Y2C2IBr (Cm, #8) by PET-MAD-S 1.6 (machine-learned potential) (remark: doubtful: it includes the strain energy of another functional's geometry) -> E_form -1.28 eV atom⁻¹
Al2CO (R3m, #160) by GGA-PBE (remark: doubtful: it includes the strain energy of another functional's geometry) -> E_form -1.07 eV atom⁻¹
La2CoNi7Zn2 (P-6m2, #187) by optB88-vdW (remark: doubtful: it includes the strain energy of another functional's geometry) -> E_form -0.31 eV atom⁻¹
PbCdSeTe (R3m, #160) by revPBE (remark: doubtful: it includes the strain energy of another functional's geometry) -> E_form -0.40 eV atom⁻¹